Simulation summary

r2SCAN+rVV10 gives the reaction [C2H3O2]* + HfCpCl3 → Cl* + [C2H3O2]Hf(C5H5)Cl2* (HfCpCl3 = trichloro(cyclopentadienyl)hafnium) at a full inhibitor layer of acetic acid (bound by AcOH → C2H3O2* + ½ H2; 7.6 per nm²) on clean Ru(0001) surface (1.57 nm² cell) a QTAIM charge of the reacting Ru atom at the transition state of 0.08 e, a QTAIM charge of the reacting O atom at the transition state of -1.26 e, a QTAIM charge of the reacting Hf atom at the transition state of 2.42 e and a QTAIM charge of the reacting Cl atom at the transition state of -0.64 e.